First-principles data

## O at the coincidence interface of Rh(111) with O-terminated α-quartz SiO2(0001), one solute atom per 0.81 nm², matched at 13:4 surface cells, rotated by 13.9°, SiO2 strained by -1.5% and -1.5%
RPBE results
remark: not checked against measurements; an idealized interface, with no sites tried inside the SiO2
solute trapping energy at the most stable trap site relative to an interstitial site in bulk Rh, negative if trapped: -2.05 eV

## B-doped Rh Σ5 (210)[001] symmetric tilt grain boundary (fcc), most stable interstitial site, one solute atom per 0.81 nm²
r2SCAN meta-GGA results
remark: this method missed its lab check
solute binding energy relative to an interstitial site in bulk Rh, negative if bound: -1.20 eV

## N at the coincidence interface of Rh(111) with Ti-terminated TiN(111), one solute atom per 1.00 nm², matched at 16:13 surface cells, rotated by 13.9°, TiN strained by -0.4% and -0.4%
r2SCAN meta-GGA results
remark: not checked against measurements; an idealized interface, with no sites tried inside the TiN
solute trapping energy at the most stable trap site relative to an interstitial site in bulk Rh, negative if trapped: -2.04 eV

## oxygen at the coincidence-lattice interface of rhodium (111) with the nitrogen-terminated (0001) face of WC-type TaN, substituting on the most open Rh site, one solute atom per 1.00 nm², matched at 16:13 surface cells, rotated by 13.9°, TaN strained by 1.5% and 1.5%
r2SCAN meta-GGA results
remark: not checked against measurements; an idealized interface, with no sites tried inside the TaN; the solute relaxes over 1 Å off that site
solute binding energy relative to an interstitial site in bulk Rh, negative if bound: 0.09 eV